zinc-blende BN, Cu on B's site, charge +1, spin 3/2, about Td symmetry, nucleus: B with 4 N at 1.56 to 1.57 Å, 3.62 Å from the atom with the most spin, mean of 6 alike by r2SCAN on HSE06 geometries → CQ(¹¹B) -0.07 MHz, integrated spin magnetization in the atom's Voronoi volume -0.001 electrons
alpha-quartz SiO2 (space group P3221), B on Si's site next to Zr on Si's site, charge 0, spin 1/2, about C1 symmetry, nucleus: B with 4 O at 1.40 to 1.49 Å, part of the defect, 1.48 Å from the atom with the most spin by r2SCAN on HSE06 geometries → CQ(¹¹B) 1.04 MHz, integrated spin magnetization in the atom's Voronoi volume -0.015 electrons